| Formula | Space group | Theory | Binding energy of the lowest excitonic state corrected for screening by lattice polarisation [eV] | Ground-state exciton radius with lattice screening [Å] | Relative lowering of the binding energy E$_{b}$ of the lowest-lying exciton, direct or indirect, by lattice polarization [%] | ħω_ph at 90% of cumulative ionic screening [meV] |
|---|---|---|---|---|---|---|
| KMgHF$_{2}$ | Pmma | r²SCAN+rVV10 | 0.5499 | 3.3 | 45 | 155 |